{"compound": "Nb", "system": "(111) film, about 11 Å thick", "method": "LDA", "WF [eV]": 4.50}
{"compound": "HfVO4", "space_group": "I41md", "method": "LDA", "magnetic moment [μ_B/atom]": 0.17}
{"compound": "monoclinic Hf1 Pt4 S2 Se8", "space_group": "Cm", "system": "sheet, 1L", "method": "r2SCAN+D3(BJ)", "electron affinity (EA) [eV]": 4.62}
{"compound": "monoclinic intermetallic Cu11In9", "space_group": "P2/m", "method": "r²SCAN", "N(E) within ~0.4 eV of EF [states/eV per atom]": 0.243}
{"compound": "chalcopyrite CuGaSe2", "system": "W atom occupying a Ga lattice site (W_{Ga}), site fraction 1/8", "experiment": "undoped CuGaSe2 (I-42d): band gap = 1.63 eV", "method": "HISS", "calculated widest band gap in the vicinity of the Fermi level [eV]": 1.223, "calculated gap between the highest occupied and lowest unoccupied levels [eV]": 1.223, "net spin magnetization integrated over the cell [μ_B]": 1, "largest local magnetic moment (spin contribution) [μ_B]": 0.685}
{"compound": "tetragonal yttrium iridium platinum silicide YIrPtSi2", "space_group": "P4/nmm", "system": "(100) face, thickness t = 10.2 Å", "method": "HSE12", "calculated VBM–CBM gap [eV]": 0.00}
{"compound": "tetragonal intermetallic La2YPt2", "space_group": "P4/mbm", "system": "neutral La self-interstitial (La_{i}), cell size N_atoms = 30", "method": "GGA-PBEsol", "N(E) within ~0.4 eV of EF [states/eV per atom]": 0.900}
{"compound": "trigonal cesium scandium cobalt bromide Cs2ScCoBr6", "space_group": "P-3m1", "system": "neutral Br vacancy defect (Vac_{Br}), vs. pure elements, 30 atoms/cell", "method": "AM05", "remark": "doubtful: it includes the strain energy of another functional's geometry", "E_f [eV]": 3.40}
{"compound": "rhombohedral sodium lithium thallium chloride Na2LiTlCl6", "space_group": "R3", "system": "neutral Cl vacancy defect (Vac_{Cl}) (site 1 of 2), vs. pure elements, 40 atoms/cell", "method": "r²SCAN", "E_f [eV]": 2.00}
{"compound": "tetragonal intermetallic TaW2", "space_group": "I4/mmm", "system": "Mo atom occupying a W lattice site (Mo_{W}), site fraction 1/18", "method": "HSE", "N(E) within ~0.4 eV of EF [states/eV per atom]": 0.376}
{"compound": "hexagonal As1 Se3 Sn1", "space_group": "P63mc", "system": "sheet, 3 ML", "method": "LDA", "N(E) within ~0.2 eV of EF [states/eV per atom]": 0.510}
{"compound": "tetragonal intermetallic Ti3Zn2Ga", "space_group": "P4/mmm", "system": "(101) face, thickness t = 8.1 Å", "method": "HSE", "calculated VBM–CBM gap [eV]": 0.00}
{"compound": "monoclinic ordered ZnS0.25Te0.75", "space_group": "Cm", "system": "Al atom occupying a Zn lattice site (Al_{Zn}) (site 4 of 4), x_Al = 12.5%", "method": "r²SCAN", "unit-cell parameter a [Å]": 13.81, "b lattice parameter [Å]": 4.277, "cell length c [Å]": 7.338, "average nearest-neighbor distance at the 4-coordinate dopant site [Å]": 2.584, "relative change in volume per atom [%]": 2.106}
{"compound": "tetragonal zirconium gold germanide Zr4AuGe", "space_group": "P4/mcc", "system": "(101) face, thickness t = 8.4 Å", "method": "r²SCAN", "calculated VBM–CBM gap [eV]": 0.00}
{"compound": "monoclinic Cl2 H8 Mn1 N4", "space_group": "C2/m", "method": "DD-r2SCANH", "calculated widest band gap in the vicinity of the Fermi level [eV]": 6.981, "calculated gap between the highest occupied and lowest unoccupied levels [eV]": 6.981, "largest local magnetic moment (spin contribution) [μ_B]": 4.626}
{"compound": "triclinic ordered Ba2InTe0.5Se3.5", "space_group": "P1", "method": "r²SCAN", "N(E) within ~0.4 eV of EF [states/eV per atom]": 0.073}
{"compound": "Ca2ZnNAs", "space_group": "P21/m", "method": "GGA-PBEsol", "remark": "without LO-TO splitting", "maximum zone-center phonon frequency (no LO-TO splitting) [1/cm]": 628}
{"compound": "famatinite-type Cu3AsSe4", "system": "Ca atom occupying a Cu lattice site (Ca_{Cu}) (site 1 of 2), site fraction 1/12", "method": "r²SCAN", "N(E) within ~0.4 eV of EF [states/eV per atom]": 0.350}
{"compound": "Hf2Pt2InSb", "space_group": "I-42d", "system": "(110) surface, 4.5 Å film", "method": "mBEEF", "remark": "doubtful: it includes the strain energy of another functional's geometry", "E_surf [J m-2]": 1.68}
{"compound": "Na2RaAs2", "space_group": "I4/mmm", "system": "Sn substituting for As, 1 in 18", "method": "r2SCAN+D3(BJ)+SOC", "remark": "doubtful: it includes the strain energy of another functional's geometry", "ΔE_sub [eV]": 1.26}
{"compound": "NbFeIrAl", "space_group": "F-43m", "system": "(110) surface, 6.4 Å film", "method": "r²SCAN", "E_surf [J m-2]": 2.14}
{"compound": "trigonal S5 Se1 Zn6", "space_group": "P31m", "system": "neutral Zn vacancy defect (Vac_{Zn}) (site 1 of 3), vs. pure elements, 36 atoms/cell", "method": "HSE", "remark": "doubtful: it includes the strain energy of another functional's geometry", "E_f [eV]": 5.40}
{"compound": "tetragonal chromium nitride CrN", "space_group": "I4/m", "method": "r²SCAN", "unit-cell parameter a [Å]": 7.517}
{"compound": "zinc-blende AlN", "system": "Mo atom occupying an Al lattice site (Mo_{Al}), site fraction 1/16", "method": "MS-B86bl", "ΔE_sub [eV]": 5.61}